interstitial Se inside the layer in free-standing monolayer WSSe (Janus 2H) was studied in hybrid DFT (HSE06) (remark: the same atoms are lower as another defect; such values missed their lab check), where its (+/2+) charge transition level above the VBM equals -0.03 eV, its (+/2+) charge transition level below the CBM equals 2.27 eV, its ε(+2/+1) vs. vacuum equals -5.85 eV, its (0/+) charge transition level above the VBM equals 0.36 eV, its (0/+) charge transition level below the CBM equals 1.88 eV and its ε(+1/0) vs. vacuum equals -5.46 eV. Within r2SCAN + transition-state theory with a kT/h prefactor, a Si dangling bond (backed by two Si and one O) near the interface of HfO2/SiO2 on Si(001) (0.5 Å into the Si from interface 4, the lower (001) face of Si against SiO2, total charge +1, reaction: Si-F → bare Si + F in a nearby bond) (remark: one path at one site in one model; not checked against measurements) is found to have a log10 of the reverse rate per second (at 125 °C) of 0.9 and a log10 of the reverse rate per second (at 400 °C) of 6.0. the electron-impact fragmentation of ScI2(OH) gas into the positive ion ScI2⁺ and the negative ion OH⁻ was studied in ωB97M-V//ωB97X-D3(BJ) (remark: not checked against measurements), where its thermochemical reaction threshold ΔE(0 K) equals 10.81 eV. BHOC(CH3)(CHC(CH3)(O))* → BOC(CH3)(CHC(CH3)(O))* + H* on Ir(111) was studied in optB88-vdW//rev-vdW-DF2 (remark: not checked against measurements), where its energy of reaction with all species adsorbed separately equals -0.52 eV. zb-AlN:Sc with Sc on 12.5% of cation sites (stress-free, one quasi-random Al42Sc6N48 cell) was studied in r2SCAN+rVV10 (remark: not checked against measurements), where its relative energy (wurtzite phase = 0) equals 67.2 meV per formula unit. Within harmonic transition-state theory on rev-vdW-DF2, the reaction Mo((CH3)3CN)* → Mo* + (CH3)3CN* on Mo(110) precovered with 10.7 O per nm² (1.12 nm² cell) (remark: this method missed its lab check on clean surfaces' barriers; the layer has a lower arrangement that the search missed; the layer rearranges into a higher form than its reference, and a lower one may exist; no saddle, and the path may rise further) is found to have a log10 of the site-normalized backward rate constant in s⁻¹ at unit coverages, 300 °C of 5.6. the NH adlayer on Mo/Si-terminated t-MoSi2(110) (1.25 nm² cell) was studied in optB88-vdW//rev-vdW-DF2 (remark: not checked against measurements), where its integral formation energy per adsorbate at 0.8 nm⁻², NH3(g)/H2(g) references equals -0.93 eV, its integral formation energy per adsorbate at 2.4 nm⁻², NH3(g)/H2(g) references equals -0.82 eV, its integral formation energy per adsorbate at 5.6 nm⁻², NH3(g)/H2(g) references equals -0.50 eV and its integral formation energy per adsorbate at 8.0 nm⁻², NH3(g)/H2(g) references equals -0.36 eV. Within rev-vdW-DF2 on r2SCAN+rVV10 geometries, one Mo atom on a perfect GaS monolayer without a substrate (remark: not checked against measurements; the top is a crossing of two electronic states; a trap on the path costs more to leave; the highest hop lies on one face, not in the crossing; assumes that the spin changes freely) is found to have a penetration barrier through the sheet from the landing site of 0.16 eV. Within hybrid DFT (HSE06), a substitutional Mo impurity at the Ge site in rutile GeO2 (P42/mnm, no. 136) (in its lowest form at each charge) (remark: the supercell may bias an open shell's anisotropy; not checked against measurements) is found to have a ΔE_form at ε_vol = -1.5% (hydrostatic), q = +1, EF at VBM of 120 meV, a ΔE_form at ε_vol = +1.5% (hydrostatic), q = +1, EF at VBM of -113 meV, a change in defect formation energy at -2% biaxial strain in the (001) plane for charge state +1, with the Fermi level at the VBM of 108 meV, a change in defect formation energy at +2% biaxial strain in the (001) plane for charge state +1, with the Fermi level at the VBM of -88 meV, a ΔEf (q = +1, EF = E_VBM) at -1% strain under uniaxial stress along [100] of 7 meV and a ΔEf (q = +1, EF = E_VBM) at +1% strain under uniaxial stress along [100] of -20 meV. Within B2GP-PLYP-D3(BJ)//ωB97X-D3(BJ), dissociative electron attachment to gas-phase IrO2Cl2 yielding Cl⁻ and IrO2Cl (remark: not checked against measurements; spin-contaminated) is found to have a thermochemical reaction threshold ΔE(0 K) of -2.60 eV. MoAl5 (P6322) (r2SCAN structure) was studied in r2SCAN+SOC + Boltzmann transport with a constant mean free path (remark: the same calculation in r2SCAN missed its lab check; a component's sign depends on the scattering that is assumed), where its initial slope dρ_H/dB of the ordinary Hall resistivity for B ∥ a at 295 K (negative if electron-like) equals -6.29 ×10⁻¹⁰ m³/C, its weak-field ordinary Hall constant at 295 K for a c-axis field (positive if hole-like) equals 0.295 ×10⁻¹⁰ m³/C and its directionally averaged low-field Hall coefficient R0 at T = 295 K equals -4.09 ×10⁻¹⁰ m³/C. the gas-phase reaction Rh(MeCp)(chd) → Rh(MeCp) + chd (chd: 1,3-cyclohexadiene) was studied in optB88-vdW//PBE0-D3(BJ) (remark: not checked against measurements), where its reaction enthalpy ΔrH at T = 298 K equals 342.6 kJ/mol.